Computed values

With r2SCAN, we obtain for Y2MnSi2 (yttrium manganese silicide) [C2/m] an E$_{f}$ of -0.78 eV/atom.

With r²SCAN+rVV10, we obtain for triclinic WSi$_{8}$As$_{7}$S$_{8}$ [P1, No. 1] an E$_{f}$ of -0.21 eV/atom.

With r²SCAN+rVV10, we obtain for monoclinic indium orthotantalate an E$_{f}$ of -2.69 eV/atom.

With HSE06+D3, we obtain for monoclinic ordered AgGaTe$_{0.5}$Se$_{1.5}$ [C2, No. 5] an E$_{f}$ of -0.47 eV/atom.

Calculations on monoclinic Mg$_{2}$Sr$_{2}$As$_{3}$ [C2/m, No. 12] with r2SCAN yield an E$_{f}$ of -1.17 eV/atom.

With r2SCAN, we obtain for V3SiN [Cmcm] an E$_{f}$ of -0.90 eV/atom.

With r2SCAN, we obtain for hexagonal Sn$_{3}$SrO$_{4}$ [P-62c, No. 190] an E$_{f}$ of -1.83 eV/atom.

Calculations on monoclinic Al$_{35}$MoAs$_{18}$P$_{18}$ [Pm, No. 6] with r²SCANh yield an E$_{f}$ of -0.66 eV/atom.

Calculations on monoclinic PdNa$_{2}$P$_{2}$O$_{7}$ [C2/c, No. 15] with r²SCAN+rVV10 yield an E$_{f}$ of -2.15 eV/atom.

Calculations on hexagonal GaAuBa [P6$_{3}$/mmc, No. 194] with LDA yield an E$_{f}$ of -0.61 eV/atom.

With r2SCAN, we obtain for monoclinic AlLa$_{2}$N$_{3}$ [C2/c, No. 15] an E$_{f}$ of -1.58 eV/atom.

With r²SCAN+rVV10, we obtain for cubic InLa$_{3}$O$_{6}$ [Ia-3, No. 206] an E$_{f}$ of -3.18 eV/atom.

With r2SCAN, we obtain for monoclinic Pd$_{3}$CaSb$_{2}$ [C2/m, No. 12] an E$_{f}$ of -0.74 eV/atom.

With HSE06, we obtain for rhombohedral Ga$_{2}$Sr$_{3}$O$_{6}$ [R-3m, No. 166] an E$_{f}$ of -2.45 eV/atom.

With r2SCAN, we obtain for cubic InGd$_{3}$ [Pm-3m, No. 221] an E$_{f}$ of -0.38 eV/atom.

With PBEsol, we obtain for rhombohedral CrBa$_{3}$O$_{6}$ [R-3, No. 148] an E$_{f}$ of -2.36 eV/atom.

Calculations on orthorhombic FeHf$_{48}$Mg$_{15}$N$_{16}$ [Fmm2, No. 42] (NSP calculation) with r2SCAN yield an E$_{f}$ of -0.74 eV/atom.

Calculations on tetragonal ordered Na$_{0.5}$Li$_{0.5}$Bi [P4/mmm, No. 123] with r2SCAN yield an E$_{f}$ of -0.38 eV/atom.

Calculations on trigonal InPt$_{2}$S$_{3}$ [P-3m1, No. 164] with r²SCAN+rVV10 yield an E$_{f}$ of -0.53 eV/atom.

With PBE0, we obtain for Sr3Mg8Cd(PO4)8 [P-3] (no spin) an E$_{f}$ of -2.75 eV/atom.

Calculations on monoclinic Ga$_{2}$Ca$_{3}$O$_{6}$ [P2$_{1}$/c, No. 14] with r2SCAN yield an E$_{f}$ of -2.68 eV/atom.

With r2SCAN, we obtain for hexagonal AlIrMg$_{2}$ [P6$_{3}$/mmc, No. 194] an E$_{f}$ of -0.57 eV/atom.

Calculations on monoclinic RuHf$_{15}$Ge$_{16}$ [Cm, No. 8] with PBEsol yield an E$_{f}$ of -0.65 eV/atom.

With r2SCAN, we obtain for trigonal Ni$_{2}$LiSe$_{2}$ [P-3m1, No. 164] an E$_{f}$ of -0.53 eV/atom.